Calculated properties

* hydroxylated monoclinic HfO2 (-111) facet with 2.3 terminal OH and 2.3 μ-OH groups per nm², Cl atom (bonded to Hf of the surface) of reacted WCl6 (split into Cl5W (on Hf and O) and Cl (on Hf)), surface coverage 0.76 nm⁻²: HSE06 ΔSCF on r2SCAN+rVV10 geometries (remark: its lab check passed, but had no case like this; other products may be lower) binding energy Eb of the chlorine 2p3/2 level with respect to the vacuum level of the surface without adsorbates (calibrated to one measured line) 202.73 eV